DFT results

Si–N bond cleavage in the silicon nitride cluster model Si(NHSiH3)F2-NHSiH3 by two HF molecules in aqueous solution (associative mechanism, 3 additional explicit waters, preformed etchant complex at 1 mol/L) was studied in ωB97M-V/C-PCM//B3LYP-D4 (remark: this method missed its lab check), where its Gibbs energy of the fifth transition state relative to the separated reactants (2 H transfers, 25 °C) equals -26.8 kJ/mol, its Gibbs energy of the fifth intermediate relative to the separated reactants (adduct, 25 °C) equals -58.0 kJ/mol, its Gibbs energy of the sixth transition state relative to the separated reactants (Si-N breaks, 25 °C) equals -13.4 kJ/mol and its Gibbs energy of the product complex relative to the separated reactants (25 °C) equals -83.0 kJ/mol.

Fe on Ga's site in β-Ga2O3 (C2/m) (charge -1, spin 2, on the Ga site with 6 O at a mean 2.00 Å, about Cs symmetry, nucleus: O with 2 Ga at 1.80 to 1.89 Å and 1 Fe at 2.08 Å, 2.08 Å from the atom with the most spin, mean of 2 alike) was studied in HSE06 hybrid DFT, where its principal ¹⁷O hyperfine value (smallest in size) equals -8.55 MHz, its principal ¹⁷O hyperfine value (middle in size) equals -10.4 MHz, its principal ¹⁷O hyperfine value (largest in size) equals -14.7 MHz and its core-polarization part of the isotropic ¹⁷O hyperfine coupling equals 1.24 MHz.

B on Si's site next to Be on Si's site in 4H-SiC (P63mc) (in its lowest form at each charge) was studied in r2SCAN meta-GGA (remark: the pair may not be bound; not checked against measurements), where its lowest principal value of the elastic dipole (positive if it expands the crystal) (charge -2, Fermi level at the valence band top) equals -12.2 eV, its middle principal value of the elastic dipole (positive if it expands the crystal) (charge -2, Fermi level at the valence band top) equals -10.6 eV and its highest principal value of the elastic dipole (positive if it expands the crystal) (charge -2, Fermi level at the valence band top) equals -2.7 eV.

the reaction SiHCl3* → SiHCl2* + Cl* on Si-terminated IrSi(011) (axes b < a < c) precovered with 3.8 PF3 per nm² (1.57 nm² cell) was studied in r2SCAN+rVV10//rev-vdW-DF2 (remark: the same calculation in rev-vdW-DF2 missed its lab check on clean surfaces' barriers; a lower path, on which other bonds change too, may exist), where its activation barrier from the adsorbed reactant equals 1.20 eV and its energy of the transition state relative to the gas-phase reactant equals 0.80 eV.

Within r2SCAN ΔSCF on r2SCAN+rVV10 geometries, a Hf atom (in C11H24HfN3; bonded to 3 N and 5 C, and to O of the surface) of reacted HfCp(NMe2)3 (turned into C11H24HfN3 (with H from the slab, on O)) on β-Si3N4(0001) termination carrying 6.0 OH + 6.0 NH per nm² (0.67 nm⁻² coverage) (remark: not checked against measurements; the surface is metastable, as it has a lower form; other products may be lower; less sure for a transition metal in a compound) is found to have a core-level Hf 4f7/2 binding-energy shift (relative to Hf bonded to 3 N and 5 C in gaseous HfCp(NMe2)3) of 0.69 eV, an initial-state part of the Hf 4f7/2 shift (relative to Hf bonded to 3 N and 5 C in gaseous HfCp(NMe2)3) of 1.46 eV and a final-state (screening) part of the Hf 4f7/2 shift (relative to Hf bonded to 3 N and 5 C in gaseous HfCp(NMe2)3) of -0.77 eV.

Within r2SCAN meta-GGA, an In atom (bonded to 6 O at 2.04 to 2.53 Å) in amorphous 2:1:1 indium-gallium-zinc oxide (pristine, quenched model 8) (remark: such values missed their lab check, which had only other elements; a learned potential made the glass) is found to have a quadrupole coupling C_Q of ¹¹⁵In of -261 MHz and a field-gradient asymmetry η of 0.72.

The (La(Zr)–V(O)) defect complex in zircon-type ZrSiO4 (charge -1, atom: Zr with 7 O at 2.09 to 2.28 Å, 2.3 Å from the defect) was studied in r2SCAN ΔSCF (remark: such values missed their lab check, which had only other elements), where its core-level Zr 3d binding-energy shift (relative to the perfect crystal) equals -0.80 eV, its initial-state part of the Zr 3d shift (relative to the perfect crystal) equals -0.43 eV and its final-state (screening) part of the Zr 3d shift (relative to the perfect crystal) equals -0.37 eV.

The reaction Ge-H* + SiH3(NiPr2) → Ge-SiH3* + HNiPr2 (ligand exchange on a hydrogen-ended surface) on Ge(111):H with one H bonded to each outermost Ge (1.25 nm² slab cell) was studied in r2SCAN+rVV10 (remark: not checked against measurements), where its adsorption energy before reaction (negative if bound) equals -0.42 eV, its reaction energy (from the separated reactants to the separated products) equals -0.15 eV, its reaction energy (from the separated reactants to the adsorbed products, before desorption) equals -0.28 eV and its desorption energy of the gaseous product equals 0.13 eV.